Simulation summary

beta-CaB2H8 (space group P42/m, No. 84), neutral vacant H site (site 3 of 3), 44-atom supercell, elemental reference states; PET-OMat-S+D3(BJ) (machine-learned potential); defect formation enthalpy ΔHf 2.0 eV
monoclinic lanthanum zinc hafnium arsenide LaZnHfAs3 (space group P21/m, No. 11), neutral Zn-on-As antisite (next to 1 Hf, 2 La and 3 Zn), 24-atom supercell, elemental reference states; DFT (PBEsol); defect formation enthalpy ΔHf 2.0 eV
orthorhombic ordered Sn0.1Ge0.2Si0.7 (space group Imm2, No. 44), neutral Si-on-Ge antisite (next to 2 Si and 2 Sn), 50-atom supercell, elemental reference states; HSE06 hybrid DFT (remark: doubtful: it includes the strain energy of another functional's geometry); defect formation enthalpy ΔHf 0.0 eV
tetragonal gold indium germanide Au5InGe (space group P4/mmm, No. 123), neutral vacant In site, 28-atom supercell, elemental reference states; r2SCAN meta-GGA; defect formation enthalpy ΔHf 1.0 eV
tetragonal Au4Zn3In intermetallic (space group P4/mmm, No. 123), neutral vacant Zn site (site 1 of 3), 32-atom supercell, elemental reference states; HSE06 hybrid DFT (remark: doubtful: it includes the strain energy of another functional's geometry); defect formation enthalpy ΔHf 0.5 eV
triclinic Cs2Se2O5 (space group P1, No. 1), neutral vacant Cs site (7-fold site), 27-atom supercell, elemental reference states; r2SCAN meta-GGA (remark: doubtful: it includes the strain energy of another functional's geometry); defect formation enthalpy ΔHf 5.1 eV
InGaAs2 (space group R3), neutral As vacancy (site 1 of 4), 32-atom cell, from the pure elements; r2SCAN meta-GGA; defect formation enthalpy ΔHf 2.9 eV
trigonal nickel hydride Ni2H (space group P-3m1, No. 164), neutral vacant Ni site, 27-site supercell, μ_Ni at the Ni-rich limit; DFT-LDA (remark: doubtful: it includes the strain energy of another functional's geometry); defect formation enthalpy ΔHf 1.4 eV
orthorhombic Co2NiCu5 intermetallic (space group Pmm2, No. 25), neutral Cu-on-Co antisite (site 2 of 2), 32-atom supercell, elemental reference states; DFT (PBEsol); defect formation enthalpy ΔHf 0.1 eV
hexagonal strontium palladium copper boride SrPd3CuB (space group P6/mmm, No. 191), neutral vacant Pd site, 36-atom supercell, elemental reference states; DFT (PBEsol); defect formation enthalpy ΔHf 2.4 eV
MgRhGa (space group P31m), neutral Rh vacancy (next to 6 Ga and 3 Mg), 27-atom cell, from the pure elements; HSE06 hybrid DFT (remark: doubtful: it includes the strain energy of another functional's geometry); defect formation enthalpy ΔHf 1.7 eV
tetragonal silver manganese aluminum sulfide Ag2MnAlS4 (space group I-4, No. 82), neutral vacant Ag site (site 2 of 2), 32-atom supercell, elemental reference states; MS-PBEl (remark: doubtful: it includes the strain energy of another functional's geometry); defect formation enthalpy ΔHf 0.9 eV
rhombohedral NbRb3SeTe3 (space group R3m, No. 160), neutral Se-on-Te antisite, 32-atom supercell, elemental reference states; DFT (PBEsol); defect formation enthalpy ΔHf -0.6 eV
triclinic hafnium niobium carbide Hf2Nb2C3 (space group P-1, No. 2), neutral native Hf interstitial, 35-atom supercell, elemental reference states; PET-OMAD-S (machine-learned potential); defect formation enthalpy ΔHf 6.4 eV
trigonal Cs3As2Cl9 (space group P-3m1, No. 164), neutral vacant Cs site (site 2 of 2), 28-atom supercell, elemental reference states; DFT (PBEsol); defect formation enthalpy ΔHf 4.6 eV
trigonal ordered TaMoS1.5Se2.5 (space group P3m1, No. 156), neutral vacant Se site (site 1 of 5), 48-atom supercell, elemental reference states; r2SCAN+SOC (remark: doubtful: it includes the strain energy of another functional's geometry); defect formation enthalpy ΔHf 3.1 eV
orthorhombic scandium bismuth selenide Sc4BiSe3 (space group Pmmm, No. 47), neutral Sc-on-Bi antisite, 32-atom supercell, elemental reference states; r2SCAN meta-GGA; defect formation enthalpy ΔHf 3.3 eV
tetragonal MoRhPt intermetallic (space group I4mm, No. 107), neutral vacant Pt site, 27-atom supercell, elemental reference states; DFT (PBEsol); defect formation enthalpy ΔHf 2.9 eV
trigonal magnesium mercury zinc telluride MgHg2Zn3Te6 (space group P3m1, No. 156), neutral vacant Zn site (site 3 of 3), 48-atom supercell, elemental reference states; r2SCAN meta-GGA (remark: doubtful); defect formation enthalpy ΔHf 2.3 eV
orthorhombic ordered In1.5Al1.5BN4 (space group Cmm2, No. 35), neutral vacant N site (site 4 of 4), 32-atom supercell, elemental reference states; DFT (PBEsol); defect formation enthalpy ΔHf 1.7 eV
tetragonal ordered RuGe0.5Sn0.5 (space group P4/mmm, No. 123), neutral vacant Ge site, 32-atom supercell, elemental reference states; r2SCAN meta-GGA; defect formation enthalpy ΔHf 1.2 eV
Hf4Nb2TiC7 (space group Imm2), neutral Hf vacancy (site 1 of 4), 28-atom cell, from the pure elements; r2SCAN meta-GGA; defect formation enthalpy ΔHf 7.9 eV
tetragonal RhPdCu6 intermetallic (space group P4/mmm, No. 123), neutral vacant Cu site (next to 8 Cu and 4 Rh), 32-atom supercell, elemental reference states; PET-OMAD-S (machine-learned potential); defect formation enthalpy ΔHf 1.6 eV
rhombohedral Bi2MnGeS6 (space group R3, No. 146), neutral Mn-on-Bi antisite (site 2 of 2), 30-atom supercell, elemental reference states; r2SCAN+rVV10 (remark: not the ground state; doubtful: it includes the strain energy of another functional's geometry); defect formation enthalpy ΔHf -0.8 eV
cubic CaAgCu4 intermetallic (space group F-43m, No. 216), neutral Cu-on-Ag antisite, 24-atom supercell, elemental reference states; r2SCAN meta-GGA; defect formation enthalpy ΔHf 0.5 eV
HgMnF6 (space group R-3), neutral Hg vacancy, 32-atom cell, from the pure elements; r2SCAN+rVV10; defect formation enthalpy ΔHf 6.1 eV
rhombohedral CdCsN3O6 (space group R3, No. 146), neutral native N interstitial, 33-atom supercell, elemental reference states; r2SCAN+rVV10; defect formation enthalpy ΔHf 2.4 eV
tetragonal lanthanum manganese platinum arsenide La2MnPt3As4 (space group P-4m2, No. 115), neutral vacant La site, 30-atom supercell, elemental reference states; r2SCAN meta-GGA (remark: not the ground state; doubtful: it includes the strain energy of another functional's geometry); defect formation enthalpy ΔHf 3.7 eV
hexagonal Co2Pd intermetallic (space group P-62m, No. 189), neutral vacant Pd site, 36-site supercell, μ_Pd at the Pd-rich limit; DFT (PBEsol); defect formation enthalpy ΔHf 1.8 eV
trigonal Ca2H3Br (space group P-3m1, No. 164), neutral vacant Ca site, 54-atom supercell, elemental reference states; r2SCAN meta-GGA (remark: doubtful: the cell, or its vacuum, may be too small for this result); defect formation enthalpy ΔHf 3.6 eV
SrLa3Rh8 (space group R3m), neutral La vacancy (next to 4 La and 12 Rh), 36-atom cell, from the pure elements; HSE06 hybrid DFT (remark: doubtful: it includes the strain energy of another functional's geometry); defect formation enthalpy ΔHf 2.8 eV
TaRhCoZn (space group F-43m), neutral Zn vacancy, 32-atom cell, from the pure elements; BEEF-vdW (remark: doubtful: it includes the strain energy of another functional's geometry); defect formation enthalpy ΔHf 1.8 eV